{"formula": "Ir2 Si1", "sg": "Fm-3m", "xc": "r²SCAN", "remark": "without LO-TO splitting", "top optical phonon [cm-1]": 388}
{"formula": "AlN", "sg": "F-43m", "case": "+4.5% uniaxial strain along [001], other dimensions held", "xc": "r²SCAN", "energy relative to the unstrained cell [meV/atom]": 19.54, "uniaxial stress, positive in tension [GPa]": 13.70}
{"formula": "Bi1 Ge1 Se3", "sg": "R-3", "xc": "HSE12", "computed smallest direct gap [eV]": 1.096}
{"formula": "La1 Sc4", "sg": "I4/mmm", "xc": "r²SCAN", "volume [Å³/atom]": 27.3}
{"formula": "Cu2 Mo1 Ti1", "sg": "Imm2", "xc": "BEEF-vdW", "volume [Å³/atom]": 14.3}
{"formula": "Al3 N1 P1 Sb1", "sg": "P3m1", "xc": "PET-MAD-S 1.6 (machine-learned potential)", "volume [Å³/atom]": 19.2}
{"formula": "CuBC4N4 (copper(I) tetracyanoborate)", "sg": "P-43m", "case": "(111)-plane biaxial strain: -2.4%", "xc": "r²SCAN", "static permittivity": 3.3}
{"formula": "Au2AgZn", "sg": "P4/mmm", "case": "at 6 GPa", "xc": "HSE", "density of states within about 0.2 eV of the Fermi level [states/eV per atom]": 0.236, "mean Fermi velocity [10⁵ m/s]": 12.32}
{"formula": "Hg1 Tl1", "sg": "Pm-3m", "xc": "GGA-PBEsol", "remark": "doubtful", "mean Grüneisen parameter at 300 K": 2.571}
{"formula": "Ta2NbV3AsP5", "sg": "Cm", "xc": "DFT-LDA", "remark": "doubtful: it includes the strain energy of another functional's geometry", "energy of mixing from Ta2Nb4AsP5 and Ta2V4AsP5 in the Cm structure [meV/atom]": 3.321}
{"formula": "GaPSSe3", "sg": "P1", "xc": "HSE", "lowest optical phonon at the zone centre (negative if imaginary) [cm⁻¹]": 57.13}
{"formula": "Nb1 Pt2 S2 Se4", "sg": "P3m1", "xc": "vdW-DF-cx", "energy of formation [eV/atom]": -0.62}
{"formula": "Ga1 Ni1 Y2", "sg": "P4/mmm", "xc": "rMS-RPBEl", "remark": "doubtful", "mean Fermi velocity [10⁵ m/s]": 3.870}
{"formula": "Li2AgAsS4", "sg": "I-42m", "xc": "GGA-PBEsol", "computed band gap [eV]": 1.28}
{"formula": "AlB2-type BaGa2", "sg": "P6/mmm", "xc": "HSEsol+SOC", "density of states within about 0.4 eV of the Fermi level [states/eV per atom]": 0.447}
{"formula": "BaCa3Zn4Ge4", "sg": "C2/m", "case": "-0.8% uniaxial strain along [001]", "xc": "PET-OMAD-S (machine-learned potential)", "lowest optical phonon at the zone centre (negative if imaginary) [cm⁻¹]": 53.39}
{"formula": "Ag1 Cu2 Fr1 Se1 Te1", "sg": "Cm", "case": "superlattice period 1 + 1", "xc": "PBE0", "computed band gap [eV]": 3.02}
{"formula": "Mo3 Zn1", "sg": "Pm-3n", "xc": "HSE", "remark": "doubtful: the average over energy may be far from the value at the Fermi level itself, and can even change the other way", "density of states within about 0.2 eV of the Fermi level [states/eV per atom]": 0.495}
{"formula": "Cu4 Hf1 Pt1", "sg": "F-43m", "xc": "GGA-PBEsol", "remark": "without LO-TO splitting", "top optical phonon [cm-1]": 362}
{"formula": "GaAl2B2N5", "sg": "Cm", "xc": "optB88-vdW", "remark": "doubtful", "hole mass (harmonic mean over directions) [m_e]": 0.833}
{"formula": "Mg2 O1 S1", "sg": "Cmmm", "case": "shear strain of +5.4% between the [010] and [100] directions", "xc": "r²SCAN", "lowest optical phonon at the zone centre (negative if imaginary) [cm⁻¹]": 65.24, "mean electronic relative permittivity": 3.431, "long-wavelength refractive index (mean over directions)": 1.852}
{"formula": "Ta4Mo5", "sg": "P-3m1", "xc": "PBEsol+DMFT", "largest lasting moment of a d shell in the paramagnet [μB]": 0.055, "largest instantaneous moment of a d shell [μB]": 1.745, "mass enhancement of the quasiparticles": 1.054}
{"formula": "O6 Sc3 Y1", "sg": "R-3", "xc": "r2SCAN+D3(BJ)", "static permittivity": 16.6}
{"formula": "α-Sr2VO4", "sg": "I4/mmm", "case": "+3% biaxial strain parallel to (001), zero out-of-plane strain", "xc": "r²SCAN", "mean distance to the nearest neighbour [Å]": 2.131, "shortest distance from Sr to its first shell of neighbours [Å]": 2.554, "longest distance from Sr to its first shell of neighbours [Å]": 2.767}
{"formula": "Mo1 Si1 V1", "sg": "P4/nmm", "xc": "GGA-PBEsol", "energy of formation [eV/atom]": -0.43}
{"formula": "Co4 Pd5", "sg": "I4/mmm", "xc": "EAM (force field)", "elastic constant C44 [GPa]": 93.29, "Poisson's ratio (Hill average)": 0.358, "longitudinal speed of sound in a polycrystal [km/s]": 5.124, "transverse speed of sound in a polycrystal [km/s]": 2.407, "elastic Debye temperature [K]": 340.0}
{"formula": "Nb1 O6 Sc1 Sr2", "sg": "C2/m", "case": "shear strain of +1.2% between the [001] and [010] directions", "xc": "HSE", "computed band gap [eV]": 4.52}
{"formula": "Co4 Ge3 Si1 V4", "sg": "P-43m", "case": "P = 4 GPa", "xc": "SevenNet-0 (machine-learned potential)", "remark": "without LO-TO splitting", "top optical phonon [cm-1]": 320}
{"formula": "Au1 Ca2 Sb1", "sg": "Fm-3m", "xc": "r²SCAN", "volume [Å³/atom]": 26.4}
{"formula": "Ag2 Cu1 Rh1", "sg": "P4mm", "xc": "r²SCAN", "density of states within about 0.2 eV of the Fermi level [states/eV per atom]": 0.751, "mean Fermi velocity [10⁵ m/s]": 4.001, "spin polarisation near the Fermi level [%]": -49.86, "largest spin moment on one atom [μB]": 0.669, "Drude plasma energy (mean over directions) [eV]": 5.890, "Drude plasma energy (in the basal plane) [eV]": 6.165}
{"formula": "Ag3 As2 O8 Sc1", "sg": "C2/m", "case": "P = 4 GPa", "xc": "HSE", "longest distance from Sc to its first shell of neighbours [Å]": 2.094, "change in volume [%]": -3.954}
{"formula": "BeO2", "sg": "Pa-3", "xc": "r²SCAN", "remark": "without LO-TO splitting", "top optical phonon [cm-1]": 958}